Calculated properties

Compound	Symmetry	System	Functional	H–N bond length at the defect [Å]	d(H···N) from the defect H to the closest acceptor it faces [Å]	Be–H bond length at the defect [Å]
BN	F-43m	Be on B's site next to interstitial H, charge 0, Cs symmetry	RPBE at r²SCAN's lattice	1.034	1.677	1.391